DFT results

Q: What does PBEsol on HSE06 geometries give for Ti on Y's site in cubic Y2O3 in Ia-3 (charge +2, spin 1/2, on the Y site with 6 O at a mean 2.28 Å, about C1 symmetry, nucleus: Y with 6 O at 2.21 to 2.39 Å, 2.32 Å from the atom with the most spin) (remark: the isotropic part lacks core polarization)?
A: The isotropic ⁸⁹Y hyperfine coupling a is 4.87 MHz and the axial ⁸⁹Y hyperfine coupling b (A∥ = a + 2b) is -0.15 MHz.